Computed values

| Formula | System | Method | Remark | Result |
|---|---|---|---|---|
| otherwise H-passivated 4H-SiC(0001) surface with bilayer-high steps | reaction SiCl2(g) → SiCl2* (addition to dangling bonds; the Si atom bridges the two sites) at two neighbouring atoms of a step's edge (bare C and bare C), 2.62 nm² cell | rev-vdW-DF2//r2SCAN+rVV10 | r2SCAN+rVV10 missed its lab check on barriers; a lower path may exist; a spin crossing wasn't calculated; other bonds change too | energy barrier measured from the adsorbed state 0.02 eV; apparent activation energy (TS relative to the separated reactants) -2.30 eV; reverse reaction barrier 0.29 eV |
| β-Si3N4(0001) with 6.0 OH/nm² and 6.0 NH/nm² | reaction O-H* + MoO2(acac)2 → O-MoO(OH)(acac)2* (MoO2(acac)2 = bis(acetylacetonato)dioxomolybdenum), 1.50 nm² cell | optB88-vdW//r2SCAN+rVV10 | r2SCAN+rVV10 missed its lab check on barriers; a higher saddle may lie on the way; an unconfirmed saddle; the slab has a lower form | reaction barrier from the adsorbed state 1.29 eV; apparent barrier (transition state vs. separated reactants) -0.26 eV |
| H-Ge(111) surface with each top Ge atom singly terminated | etch step (*Ge)3GeH + H2O(g) → (*Ge)3Ge(OH) + H2(g) (H2O replacing H), 1.25 nm² cell | HSE06-D3(BJ)//r2SCAN+rVV10 with a CCSD(T) cluster correction | r2SCAN+rVV10 missed its lab check on barriers | activation energy Ea with respect to the adsorbed reactant state 2.09 eV; E(TS) − E(separated reactants) 1.99 eV; reverse barrier height measured from the adsorbed product state 1.98 eV; max(E_later − E_earlier) over all pairs of states on the reaction pathway, desorption included 2.09 eV |
| bare Cu(111) surface | reaction HCOOH → CHO2* + H* (by C-H scission), 0.88 nm² cell | rev-vdW-DF2//r2SCAN+rVV10 | r2SCAN+rVV10 missed its lab check on barriers | reaction barrier from the adsorbed state 1.20 eV; apparent barrier (transition state vs. separated reactants) 0.80 eV |
| otherwise H-covered Si(001)-2×1 with unrebonded SB steps | reaction GaCl3(g) → GaCl2* + Cl* (dissociative adsorption) at two neighbouring atoms of a step's edge (bare Si and bare Si), 4.73 nm² cell | HSE06-D3(BJ)//r2SCAN+rVV10 | r2SCAN+rVV10 missed its lab check on barriers; a barrierless path may exist; a higher saddle may lie on the way; a spin crossing wasn't calculated; the saddle covers only a later part of the step | E_act, measured from the start of the reaction coordinate 0.01 eV; apparent activation energy (TS relative to the separated reactants) -2.64 eV; reverse reaction barrier 0.46 eV; overall energy barrier (largest rise from any state to a later one) 0.01 eV |
| OH-terminated amorphous SiO2 (4.1 OH nm⁻²) | reaction O-H* + HfCl4 → O-HfCl3* + HCl, 1.45 nm² cell | rev-vdW-DF2//r2SCAN+rVV10 | r2SCAN+rVV10 missed its lab check on barriers; one patch of a glass that a learned potential made; the slab has a lower form | reaction barrier from the adsorbed state 0.57 eV; apparent barrier (transition state vs. separated reactants) -0.47 eV |
| OH-terminated amorphous Al2O3 (7.2 OH nm⁻²) | reaction CoCp(CO)2 → Co(C5H5)(CO)* + CO (CoCp(CO)2 = dicarbonyl(cyclopentadienyl)cobalt), 1.11 nm² cell | ωB97M-V//r2SCAN+rVV10 | r2SCAN+rVV10 missed its lab check on barriers; includes a surface proton's move; its electronic state is in doubt; one patch of a glass that a learned potential made; the slab has a lower form | reaction barrier from the adsorbed state 1.30 eV |
| otherwise clean Si(001)-2×1 with one Ge atom at the nearest like top-layer site not bonded to the site | reaction SiH2Cl* → SiHCl* + H* (decomposition of an adsorbed fragment; the group's H moves to a surface Si atom that is three or more bonds from its site, and its Si atom bonds to a surface Ge atom that is two bonds from its site) at the two atoms of one dimer (Si-SiH2Cl and Si-Cl), 2.36 nm² cell | rev-vdW-DF2//r2SCAN+rVV10 | r2SCAN+rVV10 missed its lab check on barriers; a bare dimer is flat rather than buckled in some state; a spin crossing wasn't calculated; a structure isn't fully relaxed | energy barrier 0.98 eV; reverse reaction barrier 1.10 eV |
| bare Mo(110) surface | reaction Et2S → C4H9S* + H* (by C-H scission; Et2S = diethyl sulfide), 1.12 nm² cell | rev-vdW-DF2//r2SCAN+rVV10 | r2SCAN+rVV10 missed its lab check on barriers | reaction barrier from the adsorbed state 0.61 eV; apparent barrier (transition state vs. separated reactants) -1.51 eV |
| Rh(111) bearing 4.0 terrace F per nm² | etch step *RhF + *F → RhF2(g) (the Rh is an adatom, and takes F from the terrace), 0.99 nm² cell | rev-vdW-DF2//r2SCAN+rVV10 | not checked against measurements; its electronic state is in doubt; r2SCAN+rVV10's magnetism here may be an artefact; the saddle may be that of another motion | reaction barrier 0.19 eV; Ea,rev (from the adsorbed products) 0.50 eV |
| Cl-terminated m-HfO2(-111) (9.2 Cl nm⁻²) | ligand transfer Cl* + Hhfac → hfac* + HCl, which hands hfac to a top Hf atom (originally bonded to 4 O and 3 Cl), 1.31 nm² cell | RPBE//r2SCAN+rVV10 | r2SCAN+rVV10 missed its lab check on barriers; a lower path may exist; includes the strain of a crowded layer; the saddle may be that of another motion | energy barrier from the adsorbed state 1.81 eV; energy of the transition state relative to the isolated reactants 2.12 eV; largest cumulative energy rise from any state to a later one on the reaction and desorption pathway 2.12 eV |